Compound & Space group & System & Method & Result \\
\hline
stannite Cu2ZnSiTe4 & I-42m & S substituting for Te, 1 in 16 & r2SCAN & unit-cell parameter a 5.940 Å; c-axis length 11.78 Å; average distance from the dopant site to its 4 nearest neighbors 2.327 Å; volumetric strain based on volume per atom -2.271 % \\
MgCdSe2 & Cm & Ag substituting for Cd (site 2 of 2), 1 in 8 & r2SCAN & unit-cell parameter a 14.18 Å; unit-cell edge length b 4.225 Å; c-axis length 7.419 Å; average distance from the dopant site to its 4 nearest neighbors 2.629 Å; volumetric strain based on volume per atom -0.464 % \\
CaCu$_3$O$_4$ & Cmmm & K$_{\mathrm{Ca}}$, 1 of 4 replaced & PBEsol & unit-cell parameter a 5.386 Å; unit-cell edge length b 10.79 Å; c-axis length 3.398 Å; average distance from the dopant site to its 8 nearest neighbors 2.696 Å; volumetric strain based on volume per atom 3.881 % \\
ZnBi2O6 & P-31m & - & r2SCAN & unit-cell parameter a 5.452 Å; c-axis length 4.468 Å \\
RuSeTe & P2$_1$/c & Bi$_{\mathrm{Te}}$, 1 of 8 replaced & r2SCAN & unit-cell parameter a 6.458 Å; unit-cell edge length b 6.247 Å; c-axis length 6.467 Å; average distance from the dopant site to its 4 nearest neighbors 2.708 Å; volumetric strain based on volume per atom 0.622 % \\
InSbSe & Cm & Bi$_{\mathrm{Se}}$ (site 2 of 2), 1 of 12 replaced & r²SCAN+D3(BJ) & unit-cell parameter a 16.22 Å; unit-cell edge length b 4.102 Å; c-axis length 6.873 Å; average distance from the dopant site to its 3 nearest neighbors 2.901 Å; volumetric strain based on volume per atom 1.265 % \\
Mo$_3$B$_2$ & P4/mbm & Y$_{\mathrm{Mo}}$ (6-fold site), 1 of 18 replaced & r2SCAN & unit-cell parameter a 6.041 Å; c-axis length 3.190 Å; average distance from the dopant site to its 6 nearest neighbors 2.498 Å; volumetric strain based on volume per atom 2.425 % \\
CrFeCo$_4$Al$_2$ & R$\bar{3}$m & Cd$_{\mathrm{Al}}$, 12.5% Cd-doped & PBEsol & unit-cell parameter a 4.002 Å; c-axis length 19.60 Å; average distance from the dopant site to its 8 nearest neighbors 2.541 Å; volumetric strain based on volume per atom 1.443 % \\